DFT results

Task: estimate the r2SCAN+rVV10 result for glassy In0.7Hf0.3O1.65 (remark: a learned potential made the glass; this method failed its lab check; its conductivities tend to be low).
Answer: Allen-Feldman thermal conductivity at 300 K 0.799 W/m-K and coefficient of thermal diffusivity at 300 K 0.323 mm²/s

Task: estimate the HSE06 hybrid DFT result for holes trapped by the film itself in glassy O-Ta (28.6 at.% Ta, balance O) (remark: this method failed its lab check; a learned potential made the glass).
Answer: σ of ε(+2/+1) − E_VBM over sites 0.28 eV, σ of ε(+1/0) − E_VBM over sites 0.08 eV and σ of ε(+2/0) − E_VBM over sites 0.17 eV

Task: estimate the r2SCAN+rVV10 result for glassy Se0.85Si0.15 (remark: a learned potential made the glass).
Answer: density (d) 3.789 g/cm3, Young's modulus of elasticity 11.345 GPa, average CN 2.300, average bond length d_avg 2.324 Å and ΔE_form -0.135 eV per atom

Q: What does r2SCAN+rVV10 give for amorphous Zn65In14Ge13Si8 oxide (remark: a learned potential made the glass)?
A: The harmonic cV at 100 K is 0.223 J/(g K), the harmonic cV at 150 K is 0.317 J/(g K), the harmonic cV at 200 K is 0.388 J/(g K), the harmonic cV at 250 K is 0.441 J/(g K), the harmonic cV at 300 K is 0.480 J/(g K) and the harmonic cV at 400 K is 0.531 J/(g K).

Task: estimate the r2SCAN+D3 result for glassy Se0.62Ge0.21Sb0.17 (remark: a learned potential made the glass).
Answer: energy of formation per atom -0.192 eV per atom

Task: estimate the r2SCAN+rVV10 result for glassy Te0.65Sb0.18Ge0.17 (remark: a learned potential made the glass; this method failed its lab check; its conductivities tend to be low).
Answer: κAF(100 K) 0.146 W/m-K, κAF(150 K) 0.152 W/m-K, κAF(200 K) 0.154 W/m-K, κAF(250 K) 0.155 W/m-K, κAF(400 K) 0.156 W/m-K and κAF(500 K) 0.156 W/m-K

Task: estimate the a learned potential result for glassy S0.394Se0.336As0.27.
Answer: mass per unit volume 3.407 g/cm3, atomic density (N) 34.552 atoms/nm³ and mean coordination number (MCN) 2.268

Q: What does r2SCAN+rVV10 give for glassy Sn0.42Si0.24Zr0.2In0.14O1.93 (remark: a learned potential made the glass)?
A: The high-frequency dielectric constant ε∞ is 3.87 and the static relative permittivity is 13.7.

Q: What does r2SCAN meta-GGA give for melt-quenched amorphous Mg0.7Cu0.285Au0.015 (remark: a learned potential made the glass)?
A: The mass per unit volume is 3.41 g/cm3.

Task: estimate the r2SCAN+rVV10 result for glassy carbon-hydrogen (76 at.% C and 24 at.% H, 2.646 g/cm3) (remark: a learned potential made the glass).
Answer: Young's modulus of elasticity 451.660 GPa, average CN 3.544, average bond length d_avg 1.492 Å, ΔE_form 0.382 eV per atom and pressure 19.826 GPa

Task: estimate the HSE06 hybrid DFT result for a sulfur substitutional on oxygen (S_O) in glassy O-Al (40 at.% Al, balance O) (remark: this method missed its lab check; a learned potential made the glass; often inside a band).
Answer: standard deviation over sites of the vertical charge transition level above the VBM, charge +1 to +2 0.14 eV and standard deviation over sites of the vertical charge transition level above the VBM, charge 0 to +1 0.30 eV

Q: What does a learned potential give for amorphous Si60La21Y19 oxide?
A: The mass per unit volume is 3.770 g/cm3, the atomic density (N) is 69.328 atoms/nm³ and the mean cationic coordination number is 5.137.

Q: What does r2SCAN+rVV10 give for glassy Si0.58La0.3Ca0.12O1.73 (remark: a learned potential made the glass)?
A: The harmonic cV at 100 K is 0.218 J/(g K), the harmonic cV at 150 K is 0.321 J/(g K), the harmonic cV at 200 K is 0.400 J/(g K), the harmonic cV at 250 K is 0.462 J/(g K), the harmonic cV at 300 K is 0.512 J/(g K) and the harmonic cV at 400 K is 0.584 J/(g K).

Task: estimate the HSE06 hybrid DFT result for interstitial F in amorphous GeO2 (remark: this method missed its lab check; a learned potential made the glass).
Answer: standard deviation over sites of the vertical charge transition level above the VBM, charge 0 to -1 0.52 eV

Task: estimate the a learned potential result for amorphous As13Sb10Se77.
Answer: mass per unit volume 4.469 g/cm3 and atomic density (N) 32.532 atoms/nm³

Q: What does r2SCAN+rVV10 give for glassy Zn0.8W0.2O1.4 (remark: a learned potential made the glass; this method failed its lab check; its conductivities tend to be low)?
A: The Allen-Feldman thermal conductivity at 300 K is 0.618 W/m-K and the coefficient of thermal diffusivity at 300 K is 0.247 mm²/s.